First-principles data

[r2SCANh] Al2CuLiS4 (I-4): calculated smallest direct band-gap energy Eg,dir = 3.46 eV, density ρ = 2.77 g/cm³, ΔE vs. competing phases = 6 meV per atom
[DFT-r2SCAN] Hf2ZrC2N (P63/mmc): bulk modulus B0 = 251 GPa
[DFT-PBEsol] NaGaSi (P63/mmc): bulk modulus B0 = 38 GPa
[DFT-r2SCAN] BLiO5Te (Cc): calculated smallest direct band-gap energy Eg,dir = 3.09 eV